{"compound": "Tl3NpSb2Se6", "space_group": "C2/m", "method": "r2SCAN+rVV10 shifted to the HSE06 gap", "refractive index at long wavelengths": 3.57, "electronic permittivity": 12.8, "refractive index at 589 nm": 4.61, "birefringence at long wavelengths": 0.040, "birefringence at 589 nm": 0.219, "onset of direct absorption at 1 per μm [eV]": 1.58}
{"compound": "Li3ReH8", "space_group": "No. 8", "method": "r2SCAN shifted to the HSE06 gap", "refractive index at long wavelengths": 1.91, "electronic permittivity": 3.66, "refractive index at 589 nm": 1.95, "birefringence at long wavelengths": 0.030, "birefringence at 589 nm": 0.033, "Abbe number": 31}
{"compound": "CaFeAmO4", "space_group": "Cmc21", "method": "r2SCAN+U shifted to the HSE06 gap", "refractive index at long wavelengths": 2.13, "electronic permittivity": 4.52, "refractive index at 589 nm": 2.23, "birefringence at long wavelengths": 0.080, "birefringence at 589 nm": 0.117, "Abbe number": 9.6}
{"compound": "Cs2CdHfS4", "space_group": "No. 70", "method": "r2SCAN+rVV10 shifted to the HSE06 gap", "refractive index at long wavelengths": 2.00, "electronic permittivity": 4.00, "refractive index at 589 nm": 2.07, "birefringence at long wavelengths": 0.084, "birefringence at 589 nm": 0.094, "Abbe number": 19}
{"compound": "Sr4N2ClF", "space_group": "R-3m", "method": "r2SCAN shifted to the HSE06 gap", "refractive index at long wavelengths": 2.06, "electronic permittivity": 4.24, "refractive index at 589 nm": 2.18, "birefringence at long wavelengths": 0.015, "birefringence at 589 nm": 0.006, "Abbe number": 9.2}
{"compound": "KP2HS6", "space_group": "No. 15", "method": "r2SCAN+rVV10 shifted to the HSE06 gap", "refractive index at long wavelengths": 2.14, "electronic permittivity": 4.58, "refractive index at 589 nm": 2.24, "birefringence at long wavelengths": 0.209, "birefringence at 589 nm": 0.228, "Abbe number": 16}
{"compound": "Na5SnAs3", "space_group": "P21/c", "method": "r2SCAN shifted to the HSE06 gap", "refractive index at long wavelengths": 2.93, "electronic permittivity": 8.57, "refractive index at 589 nm": 3.59, "birefringence at long wavelengths": 0.079, "birefringence at 589 nm": 0.564, "onset of direct absorption at 1 per μm [eV]": 1.27}
{"compound": "Cs3NdAc2Te6", "space_group": "C2/m", "method": "r2SCAN+rVV10 shifted to the HSE06 gap", "refractive index at long wavelengths": 2.36, "electronic permittivity": 5.57, "refractive index at 589 nm": 2.60, "birefringence at long wavelengths": 0.098, "birefringence at 589 nm": 0.169, "onset of direct absorption at 1 per μm [eV]": 2.75}
{"compound": "antiperovskite Sr3BiN", "method": "r2SCAN shifted to the HSE06 gap + spin-orbit coupling", "refractive index at long wavelengths": 3.02, "electronic permittivity": 9.14, "refractive index at 589 nm": 3.27, "onset of direct absorption at 1 per μm [eV]": 0.75, "calculated onset above band gap [eV]": 0.04, "onset of direct absorption at 10 per μm [eV]": 1.84}
{"compound": "Ag2O3", "space_group": "Fdd2", "method": "r2SCAN shifted to the HSE06 gap", "refractive index at long wavelengths": 3.06, "electronic permittivity": 9.35, "refractive index at 589 nm": 3.89, "birefringence at long wavelengths": 0.433, "birefringence at 589 nm": 0.356, "onset of direct absorption at 1 per μm [eV]": 2.01}
{"compound": "CsKPtH2", "space_group": "No. 160", "method": "r2SCAN+rVV10 shifted to the HSE06 gap", "refractive index at long wavelengths": 1.91, "electronic permittivity": 3.63, "refractive index at 589 nm": 2.02, "birefringence at long wavelengths": 0.105, "birefringence at 589 nm": 0.165, "Abbe number": 10}
{"compound": "Cs2LaBiS4", "space_group": "No. 10", "method": "r2SCAN shifted to the HSE06 gap + spin-orbit coupling", "refractive index at long wavelengths": 2.47, "electronic permittivity": 6.11, "refractive index at 589 nm": 2.75, "birefringence at long wavelengths": 0.180, "birefringence at 589 nm": 0.297, "onset of direct absorption at 1 per μm [eV]": 2.46}